amorphous Ga$_2$O$_3$, O atom (neighbours Ga at 1.81 Å (which has 4 O), Ga at 1.92 Å (5 O), Ga at 2.09 Å (4 O); 2.53 Å from the defect) at an O vacancy with one H 3.0 Å away (charge -1; as H on metal; the missing O was bonded to 3 Ga; the metals nearest to the vacant site are Ga at 1.0 Å, Ga at 1.8 Å, Ga at 2.5 Å, Ga at 3.0 Å and Ga at 3.2 Å) by HSE06 ΔSCF on r2SCAN geometries (remark: not checked against measurements; a learned potential made the glass; metals trap two of the electrons; includes a lasting rearrangement of the glass; without the cell's charged background, about 0.2 eV higher per unit of positive charge) → ΔBE(O 1s) relative to the O mean in the defect-free film -1.19 eV
amorphous phase of In-Ga-Zn-O with 1:2:1 cation stoichiometry, O atom (of those within 4 Å) whose 1s level changes most at an O vacancy (charge 0) by r2SCAN ΔSCF (remark: not checked against measurements; a learned potential made the glass; some sites include a lasting rearrangement of the glass) → mean O 1s core-level binding-energy shift over 32 sites (relative to the O mean in the defect-free film) -0.12 eV, O 1s core-level shift (CLS) from the mean O 1s BE of the defect-free film, minimum across 32 sites -1.14 eV, O 1s BE shift vs. the defect-free film's O mean (highest of 32 sites) 0.63 eV, O 1s binding energy shift scatter (1σ, 32 sites) 0.47 eV, O 1s core-level binding energy shift relative to the O average in the defect-free film, averaged over the 7 sites bonded to 2 Ga and 1 Zn 0.14 eV, O 1s core-level binding energy shift relative to the O average in the defect-free film, averaged over the 3 sites bonded to 2 In and 1 Ga -0.39 eV
Si$_{0.5}$Ge$_{0.5}$(100)-p(2×2) (clean, asymmetric-dimer model), O atom (in O3Ru; bonded to Ru, and to Si and Ge of the surface; one of 2 alike) of reacted RuO4 (split into ORu (on Ge and Si), 2 × O (on Ge and Si) and O (on Si)), coverage = 0.82/nm2 by HSE06 ΔSCF on r2SCAN+rVV10 geometries (remark: not checked against measurements; one random arrangement of the alloy; other products may be lower) → O 1s binding energy minus that of O bonded to Ru in gaseous RuO$_4$ -4.15 eV
amorphous Al2O3 on amorphous SiO2, O atom (bonded to 3 Al at 1.71 to 1.87 Å; 1.8 Å from the defect's centre; 1.5 Å into the amorphous Al2O3 from the interface) at an O vacancy with added 2 H (charge 0; 2.2 Å into the amorphous Al2O3 from the interface) in a stack by HSE06 ΔSCF (remark: atoms' shifts narrowly missed their lab check; one small model of the interface) → change in the same atom's O 1s binding energy on introducing the defect 0.22 eV
SiO$_2$/Si$_{0.75}$Ge$_{0.25}$(001) strained to Si, O atom (bonded to 2 Si at 1.61 to 1.68 Å with an angle of 134°; 3.3 Å from the defect's centre; 0.8 Å into the amorphous SiO2 from the interface) at a Si dangling bond (backed by three Si) (charge -1; 0.5 Å into the Si0.75Ge0.25 from the interface) in a stack by r2SCAN ΔSCF on HSE06 geometries (remark: atoms' shifts narrowly missed their lab check; one small model of the interface; the alloy is an ordered stand-in) → oxygen 1s binding energy minus its average over the interior of the amorphous SiO$_2$ lacking the defect -1.69 eV
a-Al$_2$O$_3$/a-InGaZnO$_4$ stack, O atom (bonded to 1 O at 1.45 Å and 2 Zn at 2.15 to 2.17 Å; bonded to the added O; 5.4 Å into the amorphous InGaZnO4 from the interface) at interstitial O (charge 0; 5.3 Å into the amorphous InGaZnO4 from the interface) in a stack by r2SCAN ΔSCF on HSE06 geometries (remark: atoms' shifts narrowly missed their lab check; one small model of the interface; includes a wider rearrangement of the stack) → oxygen 1s binding energy minus its average over the interior of the amorphous InGaZnO$_4$ lacking the defect 1.33 eV
NH-terminated TiN(111) (1 ML of NH on the sites of the next N layer), O atom (in H2O, which has no bond to the surface; bonded to 2 H; accepting an H bond from N, donating an H bond to O) of reacted H2O2 (split into O (on Ti) and H2O (with no bond to the surface)), coverage = 1.08/nm2 by r2SCAN ΔSCF on r2SCAN+rVV10 geometries (remark: not checked against measurements; an idealized termination; other products may be lower; a charge-transfer final state, so the main line may lie higher) → O 1s CLS (ref. O bonded to H and O in gaseous H$_2$O$_2$, work function of the adsorbate-free surface added) -5.25 eV, final-state (screening) part of the O 1s shift (relative to O bonded to H and O in gaseous H2O2, after adding the adsorbate-free surface's work function) -1.96 eV
non-crystalline Ga-Zn oxide of metal composition Ga:Zn = 1:2, O atom (neighbours Ga at 1.87 Å (which has 4 O), Zn at 1.94 Å (4 O), Zn at 2.02 Å (4 O), Zn at 2.06 Å (4 O)), sample 6, generated by quenching, no defect introduced by HSE06 ΔSCF on r2SCAN geometries (remark: not checked against measurements; a learned potential made the glass) → ΔBE(O 1s) relative to the O mean in the defect-free film 0.50 eV
amorphous phase of In-Ga-Zn-O with 2:1:1 cation stoichiometry, O atom (of a hydroxyl; neighbours Ga at 1.87 Å (which has 4 O), In at 2.17 Å (6 O); H at 0.983 Å; 0.98 Å from the defect) at interstitial H (charge +1; as a hydroxyl; nearest metals Ga at 2.3 Å, In at 2.6 Å, In at 2.8 Å, Ga at 3.1 Å and In at 3.2 Å) by LAK ΔSCF on r2SCAN geometries (remark: a learned potential made the glass; includes a lasting rearrangement of the glass; without the cell's charged background, about 0.2 eV higher per unit of positive charge) → ΔBE(O 1s) relative to the O mean in the defect-free film 1.74 eV
amorphous In-Ga-Zn oxide (In:Ga:Zn = 4:1:1), O atom (neighbours Ga at 1.83 Å (which has 4 O), Zn at 2.02 Å (4 O), In at 2.09 Å (5 O); 2.58 Å from the defect) at an O vacancy (charge +2; the missing O was bonded to 2 In, 1 Ga and 1 Zn; nearest metals Zn at 2.2 Å, Ga at 2.3 Å, In at 2.5 Å, In at 2.5 Å and Ga at 3.2 Å) by HSE06 ΔSCF on r2SCAN geometries (remark: not checked against measurements; a learned potential made the glass; includes a lasting rearrangement of the glass; without the cell's charged background, about 0.2 eV higher per unit of positive charge) → ΔBE(O 1s) relative to the O mean in the defect-free film 0.41 eV
layer of (001)-oriented m-HfO$_2$ with an amorphous SiO$_2$ underlayer, O atom (bonded to 1 O at 1.44 Å, 1 Hf at 2.06 Å and 1 Y at 2.44 Å; bonded to the added Y; 0.6 Å into the monoclinic HfO2 from the interface) at Y on Hf's site (charge +1; 1.0 Å into the monoclinic HfO2 from the interface) in a stack by r2SCAN ΔSCF on HSE06 geometries (remark: atoms' shifts narrowly missed their lab check; one small model of the interface; a final state kept from drawing electrons into an empty level) → ΔBE of O 1s (reference: mean line inside monoclinic HfO$_2$, defect absent) 2.64 eV
non-crystalline In-Zn oxide of metal composition In:Zn = 2:1, O atom (neighbours Zn at 1.96 Å (which has 5 O), In at 2.07 Å (5 O), In at 2.25 Å (6 O), In at 2.30 Å (6 O)), sample 5, generated by quenching, no defect introduced by LAK ΔSCF on r2SCAN geometries (remark: not checked against measurements; a learned potential made the glass) → ΔBE(O 1s) relative to the O mean in the defect-free film -0.10 eV
Si(100)-2×1 surface saturated with H–Si–Si–OH dimers, all oriented the same way within a row, O atom (bonded to 2 Si of the surface) of reacted SOCl2 (split into Cl2S (with no bond to the surface) and O (on Si)), coverage = 0.85/nm2 by PBEsol ΔSCF on r2SCAN+rVV10 geometries (remark: not checked against measurements; the surface is metastable, as it has a lower form; other products may be lower) → O 1s binding energy minus that of O bonded to S in gaseous SOCl$_2$ -3.49 eV
amorphous Ga-Zn oxide (Ga:Zn = 5:1), O atom (of a hydroxyl; neighbours Ga at 1.83 Å (which has 4 O), Ga at 2.06 Å (5 O); H at 0.973 Å; 0.97 Å from the defect) at interstitial H (charge +1; as a hydroxyl; nearest metals Ga at 2.4 Å, Zn at 2.6 Å, Ga at 2.6 Å, Zn at 3.1 Å and Ga at 3.1 Å) by LAK ΔSCF on r2SCAN geometries (remark: a learned potential made the glass; includes a lasting rearrangement of the glass; without the cell's charged background, about 0.2 eV higher per unit of positive charge) → ΔBE(O 1s) relative to the O mean in the defect-free film 1.56 eV
non-crystalline In-Ga oxide of metal composition In:Ga = 2:1, O atom (neighbours Ga at 1.84 Å (which has 4 O), In at 2.12 Å (6 O), In at 2.15 Å (5 O); 3.04 Å from the defect) at interstitial H (charge -1; as H on metal; nearest metals In at 1.7 Å, In at 2.7 Å, In at 2.9 Å, In at 3.3 Å and In at 3.4 Å) by LAK ΔSCF on r2SCAN geometries (remark: not checked against measurements; a learned potential made the glass; usually not the lowest form at this charge; includes a lasting rearrangement of the glass; without the cell's charged background, about 0.2 eV higher per unit of positive charge) → ΔBE(O 1s) relative to the O mean in the defect-free film 0.00 eV
distorted, bare (100) slab of cubic TaN, O atom (in CH3O; bonded to C, and to Ta of the surface) of reacted SiMe3(OMe) (split into C3H9Si (on N) and CH3O (on Ta)), coverage = 0.65/nm2 by r2SCAN ΔSCF on r2SCAN+rVV10 geometries (remark: not checked against measurements; the thin slab distorts; the surface is metastable, as it has a lower form; the slab is probably too thin, so it may be 0.4 eV off; other products may be lower) → core-level O 1s binding-energy shift (relative to O bonded to C and Si in gaseous SiMe3(OMe), after adding the adsorbate-free surface's work function) -2.72 eV, initial-state part of the O 1s shift (relative to O bonded to C and Si in gaseous SiMe3(OMe), after adding the adsorbate-free surface's work function) 0.11 eV, final-state (screening) part of the O 1s shift (relative to O bonded to C and Si in gaseous SiMe3(OMe), after adding the adsorbate-free surface's work function) -2.83 eV